Task: estimate the DFT-r2SCAN result for a neutral C interstitial in CaAu2Zn5 (Immm) (24-atom cell).
Answer: mean density of states in a window of roughly ±0.4 eV centred on EF 0.322 states/eV per atom

Q: What does DFT-PBEsol give for a neutral Ga monovacancy (V_Ga) (site 2 of 3) in Al4 As6 Ga3 Sb1 (Imm2, no. 44) (28-atom cell)?
A: The calculated maximum gap around the Fermi energy is 0.427 eV and the calculated energy separation between the highest filled and lowest empty states is 0.000 eV.

Task: estimate the PBEsol+DMFT result for the (11-20) surface of Mn2AuC (R-3m) (5.8 Å film).
Answer: calculated bandgap 0.0 eV

Task: estimate the SevenNet-l3i5 (machine-learned potential) result for intermetallic Pt6Cu8SnPb (P-1, no. 2).
Answer: V/N 15 Å³ per atom

Task: estimate the DFT-HSE06 result for a (1 1 0) slab of C1 N2 Zn1 (I-42d, no. 122) (15.5 Å film).
Answer: average distance from each atom to its closest neighbor 1.402 Å, z_max − z_min of the slab's atomic positions 14.19 Å and minimum interatomic distance 1.183 Å

Task: estimate the DFT-r2SCAN result for the hafnium molybdenum nitride Hf5MoN6 (P-62m, no. 189).
Answer: heat of formation -1.6 eV atom⁻¹

Q: What does DFT-HSE06 give for substitutional Ta on the Ti site (Ta_Ti) (site 1 of 3) in zirconium titanium platinum silicide ZrTi3Pt4Si4 (Pm, no. 6) (1 in 6)?
A: The mean density of states in a window of roughly ±0.4 eV centred on EF is 0.290 states/eV per atom.

Task: estimate the DD-r2SCANH result for substitutional F on the Cl site (F_Cl) in rubidium ruthenium chloride RbRuCl6 (R-3m, no. 166) (1 in 24).
Answer: calculated maximum gap around the Fermi energy 1.939 eV, calculated energy separation between the highest filled and lowest empty states 1.939 eV, net magnetic moment of the simulation cell (spin only) 0.000 μ_B and maximum local spin moment 2.065 μ_B

Q: What does DFT-r2SCAN give for substitutional Cr on the Mo site (Cr_Mo) (next to 2 Mo and 6 V) in intermetallic V3Mo4 (R-3, no. 148) (1 in 16)?
A: The a-axis length is 11.47 Å, the unit cell dimension c is 5.295 Å, the average distance from the dopant site to its 8 nearest neighbors is 2.629 Å and the change in average atomic volume is -0.975 %.

Task: estimate the SG4 result for Rb2 Se2 Te1 (Cmc2_1, no. 36).
Answer: Debye temperature derived from elastic moduli 163.1 K

Task: estimate the DFT-r2SCAN result for a neutral Si monovacancy (V_Si) (site 2 of 3) in a sheet of As1 Si1 (36-atom cell).
Answer: ionization energy 5.3 eV

Q: What does r2SCAN+D3(BJ) give for Bi1 Sb5 Se9 (P31m, no. 157)?
A: The conduction-band effective mass is 0.15 m0.

Task: estimate the DFT-r2SCAN result for a neutral O monovacancy (V_O) (site 1 of 2) in magnesium indium hafnium oxide MgIn2HfO6 (R3, no. 146) (40-atom cell).
Answer: mean radial shift ⟨Δr⟩ of the defect's first neighbours (negative if inward) -0.048 Å and maximum host-atom displacement 0.511 Å

Q: What does r2SCAN+D3(BJ)+SOC give for intermetallic LuLi4Ag (P6/mmm, no. 191) (remark: doubtful: it includes the strain energy of another functional's geometry)?
A: The formation energy referenced to the C2/m phases of LuAg5 and LuLi5 is -50.49 meV per atom.

Q: What does BEEF-vdW give for intermetallic Pd2Au2AgCu2 (C2/m, no. 12)?
A: The V/N is 16 Å³ per atom.

Q: What does PBEsol+D3 give for a (10-11) slab of magnesium zinc nitride MgZn2N2 (P-3m1, no. 164) (10.2 Å film)?
A: The CBM depth below vacuum is 3.3 eV.

Task: estimate the DFT-PBEsol result for substitutional W on the Mo site (W_Mo) (next to 2 Mo and 6 Ta) in intermetallic Ta5Mo3 (Pmm2, no. 25) (1 in 12).
Answer: mean density of states in a window of roughly ±0.4 eV centred on EF 0.870 states/eV per atom

Q: What does rev-vdW-DF2 give for a neutral Mo interstitial in NbMo3S2Se6 (P3m1) (36-atom cell)?
A: The mean density of states in a window of roughly ±0.4 eV centred on EF is 0.277 states/eV per atom.

Task: estimate the DFT-r2SCAN result for Mg3VO4 (Pm-3m).
Answer: maximum local spin moment 2.557 μ_B

Task: estimate the HSE03 result for Mn2FeInN (P4/mmm).
Answer: maximum local spin moment 3.626 μ_B

Task: estimate the r2SCAN-L result for the copper indium hafnium oxide CuInHfO4 (Pmc2_1, no. 26).
Answer: mean density of states in a window of roughly ±0.4 eV centred on EF 0.214 states/eV per atom

Task: estimate the vdW-DF result for substitutional N on the O site (N_O) (next to 4 Lu) in pyrochlore Lu2Ir2O7 (1 in 28).
Answer: mean density of states in a window of roughly ±0.4 eV centred on EF 0.463 states/eV per atom

Q: What does PBEsol+DMFT give for the rubidium cadmium nickel fluoride Rb2CdNiF6 (Fm-3m, no. 225) (remark: not the ground state)?
A: The maximum long-time d-shell magnetic moment in the paramagnetic phase is 1.933 μ_B and the maximum instantaneous local moment of a d shell is 1.950 μ_B.

Q: What does HISS give for the (10-10) surface of Y2ZrZn3 (P-3m1) (8.4 Å film)?
A: The calculated bandgap is 0.0 eV.

Task: estimate the DFT (LDA) result for Zn substituting for Ga (site 1 of 6) in InGa6P7 (R3m) (1 in 18) (remark: doubtful: it includes the strain energy of another functional's geometry).
Answer: energy of substitution 0.7 eV

Q: What does GAM give for intermetallic VCrRh10 (Cm, no. 8)?
A: The mean density of states in a window of roughly ±0.4 eV centred on EF is 1.251 states/eV per atom.

Q: What does vdW-DF2 give for a (0 0 1) slab of intermetallic Ti2Sn (I4/mmm, no. 139) (9.0 Å film)?
A: The E_vac − EF is 2.8 eV.

Task: estimate the PET-OMat-S (machine-learned potential) result for a (11-20) slab of platinum nickel silicide PtNi2Si4 (R-3m, no. 166) (5.5 Å film).
Answer: surface energy σ 1.4 J/m2

Task: estimate the DFT-r2SCAN result for substitutional Sc on the Y site (Sc_Y) in intermetallic YIrBi (P31m, no. 157) (1 in 9).
Answer: mean density of states in a window of roughly ±0.4 eV centred on EF 0.425 states/eV per atom

Task: estimate the DFT-r2SCAN result for a neutral Ga vacancy (site 2 of 4) in Ga9NAs8 (P31m) (36-atom cell).
Answer: mean radial shift ⟨Δr⟩ of the defect's first neighbours (negative if inward) -0.299 Å and maximum host-atom displacement 0.307 Å

Q: What does HISS give for a neutral Ti monovacancy (V_Ti) in intermetallic Zr3Ti2Pt3 (P6_3/mcm, no. 193) (32-atom cell)?
A: The mean density of states in a window of roughly ±0.4 eV centred on EF is 0.607 states/eV per atom.

Task: estimate the DFT-HSE06 result for a neutral Al antisite on the Ga site (Al_Ga) in copper gallium aluminum oxide CuGa4AlO8 (F-43m, no. 216) (28-atom cell).
Answer: mean density of states in a window of roughly ±0.4 eV centred on EF 0.020 states/eV per atom